DFT results

Formula, Space group, System, Functional, Remark, Energy of the lowest plasmon for the best-conducting or the mean polarisation [eV]
Tb-Co-Zn compound Tb3Co2Zn3, Cmcm, "wavelength: 633, thickness: 10", "r2SCAN, for the best-conducting or the mean polarisation", -, 13.71
La2SI2, R-3m, -, "r2SCAN, for the best-conducting or the mean polarisation", above a zero of ε1 at 0.19 eV that is too damped to count, 1.81
La-Mg-Bi compound La3MgBi5, P6_3/mcm, -, "r2SCAN, for the best-conducting or the mean polarisation", above a zero of ε1 at 1.33 eV that is too damped to count, 12.84
Sm-Fe-Co compound Sm2Fe4Co13, R3m, -, "r2SCAN, for the best-conducting or the mean polarisation", -, 8.87
Hf-Fe-Ga compound Hf6FeGa2, P-62m, -, "r2SCAN, for the best-conducting or the mean polarisation", above a zero of ε1 at 1.92 eV that is too damped to count, 18.72
Li6Sr5, Cmmm, "wavelength: 555, thickness: 10", "PBEsol, for the best-conducting or the mean polarisation", -, 5.85
La2Te, Pnma, "wavelength: 633, thickness: 10", "r2SCAN+rVV10, for the best-conducting or the mean polarisation", above a zero of ε1 at 0.27 eV that is too damped to count, 12.22
hafnium tungsten arsenide (Hf9W4As), P6_3/mmc, -, "r2SCAN, for the best-conducting or the mean polarisation", above a zero of ε1 at 0.55 eV that is too damped to count, 20.24
indium niobium sulfide (InNbS2), P-6m2, -, "r2SCAN, for the best-conducting or the mean polarisation", above a zero of ε1 at 0.35 eV that is too damped to count, 19.44
titanium zinc oxide (Ti4Zn2O), C2/m, -, "r2SCAN, for the best-conducting or the mean polarisation", above a zero of ε1 at 2.60 eV that is too damped to count, 15.47
titanium silicide (Ti3Si), P4_2/n, "wavelength: 633, thickness: 10", "PBEsol, for the best-conducting or the mean polarisation", above a zero of ε1 at 1.13 eV that is too damped to count, 17.27
tantalum telluride (TaTe5), Cmcm, "wavelength: 633, thickness: 10", "r2SCAN, for the best-conducting or the mean polarisation", above a zero of ε1 at 1.93 eV that is too damped to count, 17.56